Computed values

Cd6Te3SSe2 (Cm, no. 8) by SevenNet-l3i5 (machine-learned potential) → isotropic aggregate VS 1.533 km/s, ΘD (elastic) 161.1 K
Pd4Pt2Ge3 (Amm2, no. 38) by PET-OMat-S (machine-learned potential) → isotropic aggregate VS 1.707 km/s, ΘD (elastic) 229.8 K
ScGaY2N4 (Pm, no. 6) by GGA-PBEsol → isotropic aggregate VS 2.863 km/s, ΘD (elastic) 389.3 K
K2MgZnF6 (Fm-3m, no. 225) by PET-MAD-S 1.6 (machine-learned potential) → isotropic aggregate VS 3.538 km/s, ΘD (elastic) 499.7 K
GeHfSn2Si2N8 (Pm, no. 6) by PET-OMat-S (machine-learned potential) → isotropic aggregate VS 2.990 km/s, ΘD (elastic) 415.6 K
Cu3AgSO (R3m, no. 160) by MACE-MPA-0 (machine-learned potential) (remark: doubtful: it relaxed to a cell whose proportions differ from the given one's by over 8%) → isotropic aggregate VS 0.804 km/s, ΘD (elastic) 104.9 K
Pd2PtNi3Ge2Si (Pm, no. 6) by PET-OMat-S (machine-learned potential) → isotropic aggregate VS 2.114 km/s, ΘD (elastic) 296.7 K
Ga2Al2As3P (Fmm2, no. 42) by GGA-PBE → isotropic aggregate VS 3.222 km/s, ΘD (elastic) 374.8 K
In4Al2P3As3 (Cm) by PET-OMat-S (machine-learned potential) → isotropic aggregate VS 2.659 km/s, ΘD (elastic) 298.0 K
BaSrZrTiO6 (F-43m, no. 216) by r²SCAN → isotropic aggregate VS 4.285 km/s, ΘD (elastic) 596.4 K
Ta3Nb3P2N4 (P1, no. 1) by PET-OMat-S (machine-learned potential) → isotropic aggregate VS 3.520 km/s, ΘD (elastic) 498.8 K
Zr2Sc4VTe2 (Amm2, no. 38) by PET-MAD-S 1.6 (machine-learned potential) → isotropic aggregate VS 2.607 km/s, ΘD (elastic) 306.5 K
Fe2Co3ZnO8 (Imm2, no. 44) by MACE-MPA-0 (machine-learned potential) → isotropic aggregate VS 3.331 km/s, ΘD (elastic) 502.3 K
HfScW2VMo (Cm) by PET-MAD-S 1.6 (machine-learned potential) → isotropic aggregate VS 2.491 km/s, ΘD (elastic) 317.9 K
Zn3Cd2S4Se (Cm, no. 8) by PET-MAD-S 1.6 (machine-learned potential) → isotropic aggregate VS 2.305 km/s, ΘD (elastic) 273.3 K
Mg2Zn5CdO8 (P1, no. 1) by MACE-MPA-0 (machine-learned potential) → isotropic aggregate VS 2.676 km/s, ΘD (elastic) 383.1 K
Cd6S4TeSe (C222, no. 21) by Stillinger-Weber (force field) → isotropic aggregate VS 2.562 km/s, ΘD (elastic) 283.2 K
In3Al2As5 (Imm2, no. 44) by PET-OMAD-S+D3(BJ) (machine-learned potential) → isotropic aggregate VS 2.323 km/s, ΘD (elastic) 264.0 K
Co4Ni2PtCu5 (Pmm2, no. 25) by PET-OMat-S (machine-learned potential) → isotropic aggregate VS 2.460 km/s, ΘD (elastic) 362.2 K
BaSr3Si8 (R32) by PET-MAD-S 1.6 (machine-learned potential) → isotropic aggregate VS 2.811 km/s, ΘD (elastic) 324.6 K
Nb6BiSb (Pm-3) by r²SCAN → isotropic aggregate VS 2.829 km/s, ΘD (elastic) 354.0 K
Cs2CdSeSO6 (R3m) by GGA-PBEsol → isotropic aggregate VS 1.930 km/s, ΘD (elastic) 245.1 K
Y3LuNi4Sb4 (P-43m, no. 215) by PET-OMat-S (machine-learned potential) → isotropic aggregate VS 2.811 km/s, ΘD (elastic) 335.3 K
Ga2AlInO6 (R3, no. 146) by SevenNet-0+D3(BJ) (machine-learned potential) → isotropic aggregate VS 3.615 km/s, ΘD (elastic) 555.3 K